At the PBE0-D3(BJ)//ωB97X-D3(BJ) level, the gas-phase dissociative ionization e⁻ + SnMe3(SMe) → SnMe2(SMe) + CH3⁺ + 2 e⁻ (remark: not checked against measurements) shows a thermochemical threshold Eth(0 K) of 12.77 eV.
At the r²SCAN-D4//ωB97X-D3(BJ) level, the gas-phase dissociative electron attachment e⁻ + InH2(NEt2) → InH2⁻ + NEt2 (remark: not checked against measurements) shows a thermochemical threshold Eth(0 K) of 1.10 eV.
At the PBE0-D3(BJ)//ωB97X-D3(BJ) level, the gas-phase ion-pair formation e⁻ + TiCpBr2 → TiBr2⁺ + Cp⁻ + e⁻ (remark: not checked against measurements) shows a thermochemical threshold Eth(0 K) of 10.22 eV.
According to B2GP-PLYP-D3(BJ)//ωB97X-D3(BJ), the gas-phase dissociative electron attachment e⁻ + SnOF2 → SnF2⁻ + O (remark: not checked against measurements) has a thermochemical threshold Eth(0 K) of 0.84 eV.